Computed values

amorphous In-Zn oxide (In:Zn = 1:5), O atom (of a hydroxyl; neighbours Zn at 1.98 Å (which has 4 O), Zn at 2.00 Å (4 O), Zn at 2.13 Å (4 O); H at 0.968 Å; 0.97 Å from the defect) at interstitial H (charge +1; as a hydroxyl; nearest metals Zn at 2.5 Å, Zn at 2.5 Å, Zn at 2.6 Å, Zn at 2.7 Å and Zn at 2.8 Å) / DFT (r2SCAN) (remark: not checked against measurements; a learned potential made the glass; includes a lasting rearrangement of the glass; without the cell's charged background, about 0.2 eV higher per unit of positive charge; with the core hole its sign may differ) / ΔE_B(O 1s, initial state) with respect to the pristine-film O average 1.57 eV / initial-state contribution to the O 1s binding energy shift, referenced to the same atom with no defect present 1.19 eV
pair of neutral Na and Sc atoms in vacuum, lowest electronic state found, positive when Sc carries the partial positive charge / scalar-relativistic r2SCAN / dipole at 1.5 Å internuclear separation -0.08 D / dipole at 1.6 Å internuclear separation -0.32 D / dipole at 1.8 Å internuclear separation -0.86 D / dipole at 2 Å internuclear separation -1.34 D / dipole at 2.2 Å internuclear separation -1.72 D / dipole at 2.4 Å internuclear separation -2.03 D
pair of neutral F and Na atoms in vacuum, lowest electronic state found, positive when Na carries the partial positive charge / scalar-relativistic r2SCAN / dipole at 1.4 Å internuclear separation 5.98 D / dipole at 1.5 Å internuclear separation 6.36 D
SiIN(C(CH3)(NCH3))(CH3)* → Me-amd* + SiI* on Si-terminated RhSi(011) (MnP-type, b < a < c), Me-amd: N,N'-dimethylacetamidinate / rev-vdW-DF2 / TS N···Si distance (bond cleavage) 2.59 Å / magnitude of the imaginary frequency at the transition state in the rigid-slab approximation 45 cm⁻¹ / q_ads(TS), net Bader charge -0.39 e / ZPE correction to E_a,fwd -0.05 eV
the reaction NiF2* → NiF* + F* on Ni-terminated δ-Ni2Si(100) (axes b < a < c) / harmonic transition-state theory on optB88-vdW//rev-vdW-DF2 (remark: the same calculation in rev-vdW-DF2 missed its lab check on barriers; no saddle, as the path falls straight to the products) / log10 of the backward rate constant in site⁻¹ s⁻¹ at 300 °C and unit coverages 6.7
monoclinic HfO2 (No. 14), pair made of a vacancy on the O sublattice and F at the O position (V_O–F_O), lowest-energy configuration for each charge state / hybrid DFT (HSE06) (remark: the pair may not be bound; not checked against measurements) / E(3+/2+) - E_VBM 3.49 eV / rate of change with pressure of E_T − E_V for the (+3/+2) level -15 meV/GPa / pressure coefficient of E_C − ε(+3/+2) 16 meV/GPa
cubic Dy2O3 (No. 206), Ti at the Dy position (Ti_Dy), at the 8a Wyckoff position with 6 O nearest neighbours, average distance 2.28 Å / hybrid DFT (HSE06) (remark: less sure for a partly filled d or f shell; the host's gap may be too narrow; this method missed its lab check) / E(+/0) - E_VBM 3.72 eV / E_CBM - E(+/0) 1.76 eV
N substituting for one Si atom at a depth of 4.6 Å in Si-terminated NiSi2(111), optimized geometry has N off its nominal site / RPBE on rescaled rev-vdW-DF2 geometries (remark: the same calculation in rev-vdW-DF2 missed its lab check on pure metals) / substitution energy of N for Si (N referenced to gas-phase NH3 minus 3/2 H2, Si to solid Si) 3.29 eV
substitutional N at the O site in amorphous InGaZnO4, site-averaged, Fermi level at the conduction band minimum (n-type limit), ½N2 and ½O2 references / hybrid DFT (HSE06) (remark: a learned potential made the glass; not checked against measurements, and a related check on crystals missed) / formation energy in charge state +1 5.73 eV / formation energy in charge state -1 3.87 eV
wurtzite GaN alloyed with Zn and Si at 25% and 25% of the cation sites, respectively, cell relaxed to zero stress, single Ga24Zn12Si12N48 SQS, all units switched together via the layered hexagonal phase / DFT (LDA) (remark: the same calculation in r2SCAN+rVV10 missed its lab check; real films switch at far lower fields) / forward-switching intrinsic E_c, from the steepest gradient of the energy–polarization path 45.9 MV/cm / intrinsic coercive field from the maximum slope of the switching path, backward 44.2 MV/cm
gas-phase electron-impact dissociative ionization e + TiF3(OH) → TiF3⁺ + OH + 2e / PBE0-D3(BJ)//ωB97X-D3(BJ) (remark: not checked against measurements) / thermochemical threshold at 0 K 13.82 eV
oxygen interstitial defect in a-In-Ga-O, In/Ga = 3/1, site geometry at q = 0: peroxide, O(1)–In 2.11, 2.13 Å, O(2)–In 2.12 Å, O(2)–Ga 2.14 Å / hybrid DFT (HSE06) (remark: a learned potential made the glass; not checked against measurements, and a related check on crystals missed; the RPA puts such levels lower in energy; one site in one model; includes a lasting rearrangement of the glass) / E_CBM - E(0/2-) 0.65 eV
gaseous Hf(EtCp)(NMe2), name: (dimethylamido)(ethylcyclopentadienyl)hafnium / B2GP-PLYP-D3(BJ)//ωB97X-D3(BJ) (remark: not checked against measurements; spin-contaminated) / E(neutral) − E(anion) with both at the neutral equilibrium geometry 0.20 eV / EA (adiabatic) 0.33 eV / vertical electron detachment energy of the anion 0.36 eV
aniline adsorbed on dried amorphous SiO2, with strained, exposed Si and 1.4 free OH per nm², coverage 0.69 per nm², intact / RPA+rSE@PBEsol//r2SCAN+rVV10 (remark: the same calculation in CCSD(T)-corrected RPA+rSE missed its lab check; one small patch, and a learned potential made the glass; the surface is metastable, as it has a lower form) / adsorption energy, negative when adsorption is favourable -1.80 eV
gaseous C2N2, name: cyanogen / r2SCAN-D4//ωB97X-D3(BJ) (remark: this method's mean absolute error is over its lab check's limit) / vertical IP 13.17 eV / EA (adiabatic) 0.68 eV
CH2NH on the (0001) surface of ruthenium / detailed balance with unit sticking on r2SCAN+rVV10//rev-vdW-DF2 (remark: the same calculation in rev-vdW-DF2 missed its lab check on binding energies) / log10 of the rate constant for desorption in s⁻¹ at 200 °C -4.5 / log10 of the rate constant for desorption in s⁻¹ at 300 °C -0.6 / log10 of the rate constant for desorption in s⁻¹ at 400 °C 2.1
beta′-MgAg, (001) surface orientation, in-plane transport direction orthogonal to [100], no grain boundaries, purely diffuse surface scattering / r2SCAN + a Boltzmann size-effect model (remark: not checked against measurements; its bulk resistivity comes from a calculation that missed its lab check) / thin-film resistivity at 295 K and 5 nm thickness 11.6 μΩ cm / thin-film resistivity at 295 K and 10 nm thickness 7.89 μΩ cm / thin-film resistivity at 295 K and 20 nm thickness 5.85 μΩ cm
gaseous OCH3, name: methoxy radical / binary-encounter-Bethe (BEB) theory on Hartree-Fock orbitals with an ωB97M-V threshold / peak electron-impact TICS 4.13 Å²
wurtzite Al0.67Sc0.33N alloyed with Mg and Hf at 2.08% and 2.08% of the cation sites, respectively, zero external stress, random alloy modelled by one Al30Sc16HfMgN48 SQS / DFT (r2SCAN) / clamped static relative permittivity perpendicular to the c axis 9.54 / clamped static relative permittivity along the c axis 13.33
amorphous oxide of In and Zn in the atomic ratio 5:1, O atom (bonded to 3 In and 1 Zn at 1.95 to 2.47 Å), no defects, quench #1 / HSE06 on r2SCAN geometries (remark: such values missed their lab check; a learned potential made the glass) / ¹⁷O quadrupolar coupling constant C_Q -3.31 MHz
beta-Ga2O3, interstitial Cu atom (Cu_i) / r2SCAN with HSE06 band edges (remark: a lower state may be missing; such peaks were too low in GaN) / PL peak position for radiative electron capture by the +2 charge state 1.83 eV
pseudomorphic Ag on a WS2 monolayer / DFT (PBEsol) (remark: the same calculation in r2SCAN+rVV10 missed its lab check on wetting) / formation energy per atom of monolayer 1 relative to the unstrained bulk metal (negative = wetting) 0.98 eV / layer 2 addition energy per atom, relative to the equilibrium bulk metal 0.14 eV / layer 3 addition energy per atom, relative to the equilibrium bulk metal 0.02 eV / first-monolayer wetting energy per unit area relative to the bulk metal (negative = wetting) 1.84 J/m² / first-layer binding energy per atom with respect to isolated gas-phase atoms (positive if bound) 2.10 eV
Ga,F-codoped monoclinic Hf0.5Zr0.5O2 (P21/c) with Ga on 6.25% of cation sites and F on 3.12% of anion sites, zero external stress, random alloy modelled by one Hf15Zr15Ga2O62F2 SQS / DFT (PBEsol) (remark: not checked against measurements) / average high-frequency dielectric constant ε_∞ 5.02
polar orthorhombic (Pca21) Hf0.5Zr0.5O2 with Er on 18.8% of the cation sites and compensating vacancies on 4.69% of the O sites, stress-free, one quasi-random Hf13Zr13Er6O61 cell / r2SCAN+rVV10 (remark: the polar phase is strongly distorted; a more distorted form of the stress-free polar phase is lower) / mean static dielectric constant at fixed strain 25.4 / ε_11^S (static, a = long axis) 20.7 / static relative permittivity ε_r along the b axis at constant strain 23.8 / ε_cc(0) at fixed strain, c being the polar axis 31.6
beta-Si3N4 (P63/m), interstitial H, charge 0, spin 1/2, about C3h symmetry, nucleus: N with 3 Si at 1.74 Å, 2.8 Å from the atom with the most spin, mean of 6 alike / r2SCAN on HSE06 geometries (remark: this charge is never the stable one; in a test radical the isotropic part was over 25% off the all-electron value) / isotropic ¹⁴N hfcc 0.36 MHz / dipolar hyperfine coupling T of ¹⁴N (A∥ = A_iso + 2T) 0.71 MHz
amorphous oxide of In and Ga in the atomic ratio 1:2, In atom (bonded to 6 O; 2.24 Å from the defect) at an O vacancy (charge +2; the missing O was bonded to 1 In and 2 Ga; nearest metals Ga at 1.7 Å, Ga at 1.9 Å, In at 2.2 Å, In at 3.2 Å and Ga at 3.5 Å) / DFT (r2SCAN) (remark: such values missed their lab check, which had only other elements; a learned potential made the glass) / C_Q(¹¹⁵In) 134 MHz / η (EFG) 0.73
monoclinic (P21/c) Hf0.5Zr0.5O2 with Er on 12.5% of the cation sites and compensating vacancies on 3.12% of the O sites, stress-free, one quasi-random Hf14Zr14Er4O62 cell / hybrid DFT (HSE06) (remark: not checked against measurements) / minimum pseudocubic lattice parameter 5.180 Å / median of the three pseudocubic lattice parameters 5.209 Å / longest pseudocubic lattice parameter 5.333 Å
acid dissociation [Cr(OH)3(H2O)3] ⇌ [Cr(OH)4(H2O)2]⁻ + H⁺ in water / PBE0-D3(BJ)/SMD//B3LYP-D4 with 12 explicit outer waters (remark: the same calculation in ωB97M-V/SMD missed its lab check; the method's mean absolute error on like measurements is 2.2 log units) / acid dissociation exponent at 25 °C 7.9
unsupported 5-cation-layer Hf0.5Zr0.5O2 (111) slab cleaved from the monoclinic P21/c phase, interleaved Hf and Zr planes, top and bottom surfaces each with 3 NH3 adsorbed per 49 Å² cell / r2SCAN+rVV10 (remark: not checked against measurements; sensitive to the arrangement of H) / mean metal–ligand bond distance ⟨d⟩ in metal layer 1 numbered from the termination with the higher vacuum level 2.143 Å / mean metal–ligand bond distance ⟨d⟩ in metal layer 2 numbered from the termination with the higher vacuum level 2.130 Å / mean metal–ligand bond distance ⟨d⟩ in metal layer 3 numbered from the termination with the higher vacuum level 2.132 Å / mean metal–ligand bond distance ⟨d⟩ in metal layer 4 numbered from the termination with the higher vacuum level 2.132 Å / mean metal–ligand bond distance ⟨d⟩ in metal layer 5 numbered from the termination with the higher vacuum level 2.138 Å
Cl-substituted Si(100)-(2×1):OH,H (3.4 Cl/nm² replacing OH, originally one OH and one H per dimer with every OH on the same side of the row), recoil ejection of SiCl from the surface, T = 0 K, supercell area 1.18 nm², one trajectory following a 10.19 eV outward normal recoil of the whole SiCl species, with its Si atom 1.95 Å deeper than the topmost atom and 3 Si–Si bonds to the surface / r2SCAN molecular dynamics / ΔE_pot at 9.44 fs 0.97 eV / ΔE_pot at 19.54 fs 2.86 eV / ΔE_pot at 32.53 fs 4.93 eV / ΔE_pot at 47.57 fs 6.16 eV / ΔE_pot at 65.17 fs 6.93 eV / ΔE_pot at 84.97 fs 7.21 eV
RuBr2⁻ formation from gaseous RuBr2(CO) by electron-induced dipolar dissociation with loss of CO⁺ / B2GP-PLYP-D3(BJ)//ωB97X-D3(BJ) (remark: not checked against measurements) / thermochemical threshold at 0 K 12.73 eV
a-InGaZnO (In:Ga:Zn = 3:1:2), O atom (bonded to 2 In and 1 Zn at 1.91 to 2.07 Å), no defects, quench #1 / HSE06 on r2SCAN geometries (remark: such values missed their lab check; a learned potential made the glass) / ¹⁷O quadrupolar coupling constant C_Q 4.68 MHz